{"formula": "orthorhombic cobalt rhodium arsenide (CoRhAs)", "sg": "Pnma, #62", "case": "(101) surface plane", "xc": "PBEsol", "work function [eV]": 4.78}
{"formula": "tetragonal intermetallic Mn4Ir3Al4", "sg": "P4/mmm, #123", "case": "(313) surface plane", "xc": "r2SCAN", "work function [eV]": 4.35}
{"formula": "tetragonal intermetallic ScCoPdSn", "sg": "P4/nmm, #129", "case": "(112) surface plane", "xc": "r2SCAN", "work function [eV]": 4.01}
{"formula": "Mg2Rh5ZnB2", "sg": "P4/mbm", "case": "(100) surface", "xc": "r2SCAN", "work function [eV]": 4.05}
{"formula": "orthorhombic intermetallic CaMgPb", "sg": "Pnma, #62", "case": "(101) surface plane", "xc": "r2SCAN", "work function [eV]": 3.07}
{"formula": "tetragonal intermetallic Ta3Ni4Sn4", "sg": "I-42m, #121", "case": "(103) surface plane, spin-unpolarized", "xc": "r2SCAN", "work function [eV]": 4.45}
{"formula": "1T-TiSe2", "case": "(0001) surface plane", "xc": "r2SCAN+D4", "work function [eV]": 5.52}
{"formula": "cubic tantalum ruthenium boride (TaRu3B)", "sg": "Pm-3m, #221", "case": "(110) surface plane", "xc": "r2SCAN", "work function [eV]": 4.31}